Calculated properties

We ran r2SCAN on YScFe4B4 in P4/mmm and found that its average atomic basin volume of yttrium from Bader analysis is 13.3 Å^3, its average atomic basin volume of scandium from Bader analysis is 9.4 Å^3, its average atomic basin volume of iron from Bader analysis is 11.0 Å^3 and its average atomic basin volume of boron from Bader analysis is 11.3 Å^3.
When NaPmS2 in R-3m is calculated with HSE06 (remark: 4f levels left out), the theoretical electronic band gap is 3.10 eV.
We ran r2SCAN+U on PbAc₂NiO₆ in C2/m, no. 12 and found that its effective hole mass mh along the reciprocal axis a* is 0.69 mₑ, its hole mass parallel to the c-axis is 1.2 mₑ and its effective hole mass parallel to b is 1.2 mₑ.
When Hg₂SnF₈ in C2/m, no. 12 is calculated with r2SCAN, the Hg 5d PDOS per atom integrated over occupied states is 9.9, the normalized first moment of the occupied Hg 5d projected density of states about the VBM is -3.46 eV, the Sn 5s PDOS per atom integrated over occupied states is 0.5, the normalized first moment of the occupied Sn 5s projected density of states about the VBM is -6.74 eV, the Sn 5p PDOS per atom integrated over occupied states is 0.6 and the normalized first moment of the occupied Sn 5p projected density of states about the VBM is -4.10 eV.
We ran r2SCAN on Ti₂CuAs₃ in P4̄m2, no. 115 and found that its bare Drude plasma energy is 4.11 eV, its lowest unscreened intraband plasma energy over electric-field directions is 2.46 eV, its ħω of the lowest plasmon is 19.21 eV, its solar-weighted absorptance of an optically thick sample is 46 %, its daylight transmittance of a 10 nm film is 24 % and its spectral width of the indefinite-permittivity range is 0.00 eV.
We ran HSE06 on Tl₂Mn(SO₄)₂·6H₂O in P2₁/c, no. 14 and found that its theoretical electronic band gap is 4.94 eV.
When K2RaF4 in I41/amd is calculated with r2SCAN, the mn* parallel to the (001) plane is 0.52 mₑ and the electron effective mass along [001] is 0.55 mₑ.
When CaYbPBr in R3m is calculated with r2SCAN+rVV10, the electric field gradient (EFG) Vzz at calcium nuclei is 1.49 ×10²¹ V/m², the ηQ(Ca) is 0.00, the magnitude of the Ca quadrupole coupling constant is 1.47 MHz, the highest pure quadrupole resonance frequency of calcium is 0.315 MHz, the electric field gradient (EFG) Vzz at phosphorus nuclei is 1.57 ×10²¹ V/m² and the ηQ(P) is 0.00.